Calculated properties

With r2SCAN+U ΔSCF, scaled to measurement, we obtain for cubic Rb₂SiF₆ (Fm-3m) an estimated energy of the first 4f–5d absorption band of Eu²⁺ of 3.89 eV.
With r2SCAN+U ΔSCF, scaled to measurement, we obtain for orthorhombic potassium calcium phosphide (KCaP) (Pnma) an estimated energy of the first 4f–5d absorption band of Eu²⁺ of 2.14 eV.
Calculations on orthorhombic potassium sodium sulfide (KNaS) (Pnma) with r2SCAN+U ΔSCF, scaled to measurement yield an estimated energy of the first 4f–5d absorption band of Eu²⁺ of 2.64 eV.
Calculations on rhombohedral CaCN₂ (R-3m) with r2SCAN+U ΔSCF, scaled to measurement yield an estimated energy of the first 4f–5d absorption band of Eu²⁺ of 2.49 eV.
With r2SCAN+U ΔSCF, scaled to measurement, we obtain for monoclinic LiKSi₂O₅ (P2₁) an estimated energy of the first 4f–5d absorption band of Eu²⁺ of 3.20 eV.